Simulation summary

At the r²SCAN level, hexagonal SrCuGa [P-62m, no. 189] shows a volume per atom of 21.9 A^3/atom. At the r²SCAN level, orthorhombic EuAu2 [Imma, no. 74] shows a d_NN(Au–Au) of 2.75 Å and a minimum Eu–Au interatomic distance of 3.25 Å. At the r²SCAN level, triclinic BaH2SiP4O14 [P-1, no. 2] shows a C44 of 20.4 GPa, a C55 of 45.3 GPa, a C66 of 41.4 GPa, a C14 of -8.6 GPa, a C15 of 16.1 GPa and a C16 of 0.8 GPa. According to r²SCAN, tetragonal Nb4Ru5In [P4/mmm, no. 123] has a mean Bader basin volume V_Bader of Nb of 13.1 Å^3, a mean Bader basin volume V_Bader of Ru of 18.3 Å^3 and a mean Bader basin volume V_Bader of In of 15.9 Å^3. At the r2SCAN + SOC level, TlPb2Cl5 [P21/c] shows a valence-band spin splitting of 0.00 meV, a VB spin-splitting coefficient α of 0.00 eV Å, a conduction-electron spin splitting of 0.00 meV and a spin-splitting parameter α of the conduction band of 0.00 eV Å. According to r2SCAN+rVV10, triclinic C8H7BF4O2Si [P-1, no. 2] has a m_e* (10° from [100]) of 9.6 m₀ and an electron mass 18° off the [1−1−1] direction of 24 m₀. At the r²SCAN level, orthorhombic NbZnAl [Amm2, no. 38] shows a ⟨ε_2^inter⟩ (800–2500 nm) of 38. At the HSE06 level, monoclinic K3Y2ScO6 [C2/m, no. 12] shows a calculated bandgap energy of 5.50 eV. According to r²SCAN, hexagonal AcIrZn [P6_3/mmc, no. 194] has an average Ac Bader charge of 1.68 e, an average Ir Bader charge of -1.65 e and an average Zn Bader charge of -0.04 e. At the r2SCAN+rVV10 level, triclinic C5H8N6OS2 [P-1, no. 2] shows a nitrogen 2p occupation number per atom of 3.7, a normalized first moment of the occupied N 2p projected density of states about the VBM of -5.46 eV, a sulfur 3p occupation number per atom of 3.8 and a normalized first moment of the occupied S 3p projected density of states about the VBM of -2.54 eV. At the r2SCAN+rVV10 level, monoclinic K3Bi2ScTe6 [C2/m, no. 12] shows an average K Bader charge of 0.79 e, an average Bi Bader charge of 0.90 e, an average Sc Bader charge of 1.73 e and an average Te Bader charge of -0.98 e. At the r²SCAN level, trigonal Ti6Al2O [P-3m1, no. 164] shows a magnitude of the Al quadrupole coupling constant of 1.20 MHz, a highest nuclear quadrupole resonance frequency of aluminum of 0.361 MHz, a V_zz at the O nucleus of -0.84 ×10²¹ V/m², a quadrupole asymmetry parameter for oxygen of 0.00, a magnitude of the O quadrupole coupling constant of 0.522 MHz and a highest nuclear quadrupole resonance frequency of oxygen of 0.157 MHz. At the r2SCAN + SOC level, monoclinic BiNb3O9 [P2_1/m, no. 11] shows an E_g (r2SCAN+SOC) of 2.59 eV. According to r2SCAN+rVV10, orthorhombic Sr4InSnN2 [Amm2, no. 38] has a N(E_F) including spin-orbit coupling of 0.27 per eV per atom. According to r2SCAN+rVV10, MnSn4Se5 [I4] has a heat of formation of -0.51 eV per atom. According to r²SCAN, tetragonal Rb2KZn2F7 [I4/mmm, no. 139] has an ab-plane effective electron mass of 0.48 m₀ and an electron effective mass m_e* along the c direction of 0.51 m₀. According to r²SCAN, BaPbTeO6 [P312] has a volume per atom of 16.7 A^3/atom. According to r2SCAN+U, monoclinic VOF [P2_1/c, no. 14] has a mean Bader basin volume V_Bader of V of 8.2 Å^3, a mean Bader basin volume V_Bader of O of 12.5 Å^3 and a mean Bader basin volume V_Bader of F of 12.2 Å^3. According to r²SCAN, tetragonal Ba2MgGa4Ge3 [P-4m2, no. 115] has a ρλ product along the least favorable axis of 134 ×10⁻¹⁶ Ω m². According to r²SCAN, orthorhombic Zr2MoO4(PO4)2 [Pbcn, no. 60] has an electron effective mass for density of states calculations of 7.1 m₀, an effective density of states at the conduction band edge at 300 K of 4.7e+20 cm⁻³, an energy of the next conduction band above the lowest one of 0.00 eV, a m_h of 12 m₀, a valence-band density-of-states effective mass of 9.3 m₀ and a 300 K effective density of valence-band states N_V of 7.1e+20 cm⁻³. At the r²SCAN level, orthorhombic V2RuIr5 [Pbam, no. 55] shows a 450 nm reflectance of 72 %, a 550 nm reflectance of 67 %, a 633 nm reflectance of 65 % and a 650 nm reflectance of 66 %. According to r²SCAN, tetragonal FeCoZnGe [I-4m2, no. 119] has a V_zz at the Zn nucleus of -2.50 ×10²¹ V/m², a quadrupole asymmetry parameter for zinc of 0.00, a magnitude of the Zn quadrupole coupling constant of 7.38 MHz, a highest nuclear quadrupole resonance frequency of zinc of 2.21 MHz, a V_zz at the Ge nucleus of -3.17 ×10²¹ V/m² and a quadrupole asymmetry parameter for germanium of 0.00. According to r2SCAN+rVV10, Ag3Te2S [Cmcm] has a volume-normalized absorption cross section of a small nanosphere in water (400–700 nm) of 13 μm²/μm³ and a volume-normalized absorption cross section of a small nanosphere in water (700–1350 nm) of 16 μm²/μm³. According to r2SCAN+U, monoclinic NiSnSbO6 [C2/c, no. 15] has a modulus of the Ni atomic spin moment with SO coupling of 1.75 μ_B.